Task: estimate the r2SCAN+rVV10 result for BaTiSi$_3$O$_9$ in #188.
Answer: mass density 3.69 g/cc, energy relative to competing phases -19 meV atom⁻¹ and E$_{coh}$ 6.62 eV atom⁻¹
Measurements on it find a density of 3.64 g/cm³ (benitoite).

Q: What does hybrid DFT (HSE06) give for Cs$_3$GeI$_3$Br$_2$ in #38?
A: The theoretical band gap is 2.06 eV.

Task: estimate the r2SCAN+rVV10 result for LiGaTeCl$_2$ in #31.
Answer: total magnetic moment per atom 0.00 μB/atom

Q: What does a learned potential, harmonic, on a structure that the potential relaxed and DFT didn't give for Cs$_2$SiSb$_2$ in #72?
A: The MLIP-predicted lowest ω$_{opt}$(Γ) (< 0 if imaginary) is 40 1/cm, the highest zone-centre mode wavenumber from an ML force field neglecting LO/TO splitting is 366 1/cm, the lowest phonon frequency at cell-doubling wavevectors from a machine-learning potential (negative if imaginary) is 9 1/cm, the wavenumber of the largest imaginary mode from a machine-learned force field (written as negative, 0 if absent) is 0 1/cm, the maximum phonon frequency (machine-learning potential) is 368 1/cm and the ⟨ω$_{ph}$⟩ (ML potential) is 119 1/cm.

Q: What does DFT (r2SCAN) give for CdTaS$_2$ in #194?
A: The total magnetic moment per atom is 0.00 μB/atom.

Task: estimate the DFT (r2SCAN) result for CaRhIn$_2$ in #63.
Answer: planar-surface α$_s$ 39 %, −ε$_1$/ε$_2$ at 633 nm 0.36, reflectivity at 633 nm 56 %, T$_{vis}$ (daylight, 10 nm thick film) 36 %, polarization contrast in reflectance at 633 nm 20 points and second-highest principal plasma energy divided by the highest 0.95

Q: What does DFT (r2SCAN) give for Cs$_2$LuF$_5$ in #38?
A: The cell volume per atom is 20.1 A^3/atom.

Task: estimate the r2SCAN+rVV10 result for Li4IrH4 in I4/m.
Answer: width of the transparency window above the lowest plasmon 0.67 eV, width of the photon-energy range with indefinite permittivity 0.67 eV, C* (CIE L*C*h) 19, color coordinate L* 62, a* (+ red, − green) -7 and b* 17